First-principles data

| Compound | Space group | Theory | net spin moment [μB/atom] |
|---|---|---|---|
| F3 Pd1 Rb1 | Pm3̄m | r²SCAN | 0.00 |
| perovskite potassium trifluoronickelate | Pm3̄m | r²SCAN | 0.00 |